Calculated properties

low-density amorphous structure of InGaZnO4 at 5.24 grams per cubic centimetre, O atom (bonded to 1 In and 2 Ga; 2.48 Å from the defect) at interstitial H (charge -1; as H on metal; nearest metals Ga at 1.6 Å, Ga at 1.8 Å, Ga at 2.6 Å, Zn at 2.7 Å and Zn at 3.4 Å) by HSE06 on r2SCAN geometries (remark: such values missed their lab check; a learned potential made the glass; usually not the lowest form at this charge) => oxygen-17 quadrupolar coupling C_Q 5.44 MHz